{"formula": "HfO₅Ti₃", "sg": "P2₁, monoclinic", "xc": "r2SCAN+U", "net moment [μB per atom]": 0.0}
{"formula": "Nb₂O₄Ti", "sg": "P-1, triclinic", "xc": "r2SCAN+U", "density [g/cm³]": 5.81, "energy above competing phases [meV/atom]": 47, "states at Fermi level [per eV per atom]": 0.08}
{"formula": "cristobalite-type BO₄P", "xc": "HSE06", "calculated band gap [eV]": 9.6}
{"formula": "AlFeMgSbTe₃", "sg": "Pc, monoclinic", "xc": "r²SCAN", "energy of formation [eV per atom]": -0.3}
{"formula": "Al₃C₆Mn₄Mo₂Ti₃", "sg": "Cmcm, orthorhombic", "xc": "r²SCAN", "energy of formation [eV per atom]": -0.5}
{"formula": "Ge₃ScZn₂", "sg": "Pmm2, orthorhombic", "xc": "r²SCAN", "energy of formation [eV per atom]": -0.3}
{"formula": "Cs₅Fe₃Ni₂O₁₀", "sg": "I-42d, tetragonal", "xc": "derived from the RPA on the spins' coupling (on r2SCAN+U's orbitals)", "lead of the best antiparallel order over parallel spins by the RPA [meV per magnetic atom]": 368}
{"formula": "Cu₅InO₄", "sg": "C2/c, monoclinic", "xc": "r²SCAN", "energy of formation [eV per atom]": -0.8}
{"formula": "Cu₉Fe₃Mg₈O₂₇Sb₄", "sg": "P-62m, hexagonal", "xc": "r2SCAN+U", "remark": "the magnetic order is undecided", "largest atomic moment [μB]": 3.75, "magnetisation [T]": 0.10, "lead of parallel spins over the best other order [meV per magnetic atom]": -306}
{"formula": "GeIr₆", "sg": "Pmc2₁, orthorhombic", "xc": "r²SCAN", "volume [Å³ per atom]": 15}
{"formula": "As₃AuTh₄", "sg": "Cmcm, orthorhombic", "xc": "r2SCAN+rVV10", "energy of formation [eV per atom]": -1.3}
{"formula": "Al₂BeN₄Si (010) surface", "sg": "Pmn2₁, orthorhombic", "xc": "r²SCAN", "surface energy [J/m²]": 2.4}